DFT results

With r²SCAN, we obtain for the 189Os Mössbauer spectrum of Tl3AcOs2O9 (P-3m1, #164) an Os Mössbauer isomer shift with respect to the ¹⁸⁹Ir source of -0.68 mm/s.
With r²SCAN, we obtain for KBi(SO4)2 (R32, #155) a r2SCAN gap without SOC of 4.92 eV.
With r²SCAN, we obtain for Hf8MnPd3 (P4/mmm, #123) a number of 5d electrons per hafnium atom in filled states of 3.0, a barycentre of the filled part of the Hf 5d band referenced to the Fermi energy of -1.81 eV, a number of 3d electrons per manganese atom in filled states of 5.5, a barycentre of the filled part of the Mn 3d band referenced to the Fermi energy of -2.91 eV, a number of 4d electrons per palladium atom in filled states of 9.2 and a barycentre of the filled part of the Pd 4d band referenced to the Fermi energy of -3.94 eV.
Calculations on CsDyS2 (P63/mmc) with r²SCAN+rVV10 shifted to the HSE06 gap yield a static refractive index n(0) of 2.18, an electronic part of the relative permittivity (ε_el) of 4.75, a refractive index at 589 nm of 2.28, a zero-frequency electronic birefringence Δn(0) of 0.051, a Δn(589 nm) of 0.063 and an Abbe coefficient of 16.
Calculations on Nb12IrIn3 (Pmmm, #47) with r²SCAN yield a CIELAB lightness L* of 83, a CIELAB a* of 1, a colour coordinate b* of 3 and a C* (CIELAB color) of 4.
With r²SCAN+rVV10, we obtain for C11H10BrNO2 (P21, #4) an electron m* (∥ a) of 2.4 m₀ and an effective electron mass in the b direction of 7.1 m₀.
With r²SCAN+rVV10, we obtain for KCuPuBr5 (C2/c, #15) a hole eff. mass (b direction) of 5.1 m₀, a hole eff. mass (8° from a) of 6.0 m₀ and a hole effective mass at 8° from the normal to the ab plane of 18 m₀.
With r²SCAN, we obtain for TiVGa2 (P4/mmm, #123) a magnitude of the V quadrupole coupling constant of 0.598 MHz, a highest pure quadrupole resonance frequency of vanadium of 0.128 MHz, a principal component of the electric field gradient at the gallium site of -7.83 ×10²¹ V/m², an asymmetry parameter of the electric field gradient at Ga of 0.00, a magnitude of the Ga quadrupole coupling constant of 32.4 MHz and a highest pure quadrupole resonance frequency of gallium of 16.2 MHz.